molybdenum interstitial in amorphous La2Si2O7, charge +1, Fermi level at mid-gap, mean over cells' lowest sites
functional: r²SCAN+rVV10 on r²SCAN geometries
remark: not checked against measurements; a learned potential made the glass
solution energy (against bulk Mo): 2.56 eV
solution energy (against a free Mo atom): -3.43 eV

reaction intermediate of aqueous Ti–N bond cleavage by H3PO4 in Ti(OH)3-NHTi(OH)3, a molecular cluster representing the oxidized surface of Ti nitride, 3 further explicit waters, etchant at 1 mol/L, a path on which the metal first binds the new group; at this point: with the bond whole and a new group other than water on the metal
functional: ωB97M-V/SMD//B3LYP-D4
Ti-N Wiberg bond order (bond to the leaving group): 0.61

fluorinated Ia-3 Y2O3(111) carrying 9.3 F per square nanometre, etch step *YF3 + *O + HF(g) + HF(g) → *YF3-F + *O-H + HF(g) (HF splitting its H-F bond over YF3 and O, with a second HF as the proton's relay), 1.94 nm² cell
functional: RPBE//r²SCAN+rVV10
remark: not checked against measurements; the surface has many forms, and lower ones may exist
co-adsorption energy of both molecules before reaction (negative if bound): -0.82 eV
reaction energy (from the separated reactants to the separated products): 0.74 eV
reaction energy (from the separated reactants to the adsorbed products, before desorption): 0.07 eV

(0001) surface of β-Si3N4 with 6.0 NH2 nm⁻² and 6.0 NH nm⁻², etch step (*N)2(*NH)Si(NH2) + HF(g) + MeOH(g) → (*N)2(*NH)SiF + CH3OH(g) + NH3(g) (HF replacing NH2, with MeOH as the proton's relay), 1.50 nm² cell
functional: r²SCAN+rVV10
remark: not checked against measurements; a proton is already shared or passed in the adsorbed state; other bonds change too
co-adsorption energy of both molecules before reaction (negative if bound): -1.49 eV

ZnInGaO4 (space group R3m), substitutional Ce impurity at the Ga site (Ce_Ga), ordered model, charge +1
functional: HSE06 (partly with r²SCAN force constants) + T-matrix
remark: not checked against measurements; the defect's scattering is probably a little low; a charged defect's resonance can depend on the cell's size; the real, disordered material conducts heat much less well
lowest resonant phonon-scattering frequency (sharp or broad, from the scattering phase shifts): 2.3 THz

bare cubic TaN(100), distorted, C atom (bonded to H, O and 2 C) of intact adsorbed AlMe2(OiPr), coverage 0.65 per nm²
functional: r²SCAN on r²SCAN+rVV10 geometries
remark: the thin slab distorts; the surface is metastable, as it has a lower form
Bader charge of C (ground state): 0.56 e

unsupported slab model of β-Ga2O3(100) built from 6 cation layers of the C2/m crystal, indexed on a 12.2 × 3.0 × 5.8 Å cell, 2×1 cell, bare, doped with 1 Sn for Ga and 1 N for O per 35 Å² cell, dopants in the middle layers
functional: r²SCAN+rVV10
remark: not checked against measurements
mean change on doping in the bond vectors of cation layer 1 (counted from the surface, mean of both faces): 0.01 Å
mean change on doping in the bond vectors of cation layer 2 (counted from the surface, mean of both faces): 0.04 Å
mean change on doping in the bond vectors of cation layer 3 (counted from the surface, mean of both faces): 0.06 Å

gaseous Cu(nacnac)(CNMe), name: (N,N'-dimethyl-2,4-pentanediiminato)(methyl isocyanide)copper
functional: binary-encounter-Bethe (BEB) theory on G0W0 levels//ωB97X-D3(BJ)
remark: not checked against measurements
total electron-impact ionization cross section at 50 eV: 33.6 Å²
total electron-impact ionization cross section at 70 eV: 35.9 Å²
total electron-impact ionization cross section at 100 eV: 35.5 Å²
total electron-impact ionization cross section at 200 eV: 29.3 Å²
total electron-impact ionization cross section at 500 eV: 18.0 Å²
total electron-impact ionization cross section at 1000 eV: 11.2 Å²

bare tetragonal SrTiO3(001), TiO2-ended, etch step SOCl2(g) → 2 Cl (each on 1 Ti) + SO (on 2 O and 1 Ti) (SOCl2 breaking its S-Cl bond), 1.21 nm² cell
functional: r²SCAN+rVV10
remark: not checked against measurements
reaction energy (from the separated reactants to the product): -3.76 eV

hydroxyl-terminated bixbyite In2O3(111) with 3.4 bridging OH groups per square nanometer, adsorbed product of the step O-H* + Si2Cl6 → O-Si(SiCl3)Cl2* + HCl (SiCl3 = trichlorosilyl), coverage 0.56 per nm²
functional: r²SCAN on r²SCAN+rVV10 geometries
remark: the product may have lower forms
shift of the vacuum level by the adsorbate (relative to the adsorbate-free surface): 1.09 eV

hydroxylated MgO(111), bridging OH density 13.1/nm², band of the skeletal bend at N bonded to two C and Hf (mixed with the antisymmetric Hf-N stretch of N bonded to two C and Hf; rock of CH3 bonded to N; one mode per cell) at the reacting site after the step O-H* + Hf(NMe2)4 → O-Hf(NMe2)3* + HNMe2, 0.9 nm² cell
functional: GGA-PBEsol
remark: such values missed their lab check in r2SCAN+rVV10; the product may have lower forms
harmonic wavenumber: 490 cm-1

unpassivated (110) face of rutile-structured SnO2, ordered monolayer of the alcohol C4H10O (R-OH → RO* + H*, R = butyl, H* on a surface anion), 4.66 molecules per nm², 2 per cell
functional: rev-vdW-DF2
remark: sensitive to the slab's thickness; protons moved, so the layer isn't quite the equation's product
number of gauche bonds in the tails: 0 per cell
mean number of bonds to the surface: 1 per molecule
mean bond length from the molecule's O to the surface's Sn: 2.17 Å